Formula & Space group & Functional & Remark & ΔH$_f$ [eV/atom] \\
\hline
tetragonal RuIr$_5$Ta$_2$Ge$_4$ & #139 & rev-vdW-DF2 & doubtful: it includes the strain energy of another functional's geometry & -0.28 \\
orthorhombic LiAu$_3$La$_4$ & #25 & hybrid DFT (HSE06) & doubtful: it includes the strain energy of another functional's geometry & -0.60 \\
tetragonal InScY$_2$P$_4$ & #119 & PET-MAD-S 1.6 (machine-learned potential) & - & -1.30 \\
orthorhombic Ga$_4$AuPdSc$_2$ & #38 & DFT (r2SCAN) & - & -0.73 \\
ScY2AlGaN5 & Cm & DFT (PBEsol) & - & -1.28 \\
tetragonal ZnCdBe$_2$Se$_4$ & #121 & PET-OMat-S (machine-learned potential) & - & -0.68 \\
DyAgCu$_3$Au & R3m, No. 160 & DFT (PBEsol) & - & -0.31 \\
Ti3NbRu3Co & P4mm & MACE-MPA-0 (machine-learned potential) & - & -0.56 \\
monoclinic Fe$_2$Y$_2$CGe$_2$ & #12 & DFT (PBEsol) & - & -0.70 \\
tetragonal Sc$_2$InBSb$_4$ & #115 & DFT (PBEsol) & - & 0.12 \\
monoclinic TaW$_2$TiC$_4$ & #10 & BEEF-vdW & - & -0.34 \\
rhombohedral BiLi & #166 & DFT-LDA & - & -0.38 \\
trigonal CuTiF$_6$ (copper(II) hexafluorotitanate) & #163 & DFT (r2SCAN) & - & -2.94 \\
Nb2Co3Mo & R-3m & SevenNet-0 (machine-learned potential) & - & -0.15 \\
tetragonal Zn$_3$Hf$_5$ & #123 & N12 & - & -0.16 \\
hexagonal InPO$_4$ (indium phosphate) & #180 & LAK & doubtful: it includes the strain energy of another functional's geometry & -2.20 \\
Y2Ru3Cu & R-3m & WC & doubtful: it includes the strain energy of another functional's geometry & -0.26 \\
monoclinic Sn$_2$InAu$_8$ & #12 & TM & - & -0.09 \\
hexagonal Ta$_2$SiC & #194 & vdW-DF3-opt1 & - & -0.58 \\
monoclinic In$_2$Li$_2$Te$_3$S & #5 & PET-OMAD-S (machine-learned potential) & - & -0.66 \\
orthorhombic Pt$_4$HfScSi$_2$ & #38 & hybrid DFT (HSE06) & - & -1.28 \\
Zr4TaC5 & I4/m & hybrid DFT (HSE06) & - & -0.99 \\
rhombohedral Bi$_2$CdCs$_4$Cl$_{12}$ & #166 & PET-OMAD-S (machine-learned potential) & - & -1.53 \\
monoclinic Ga$_2$Al$_2$S$_5$Se & #5 & hybrid DFT (HSE06) & - & -0.82 \\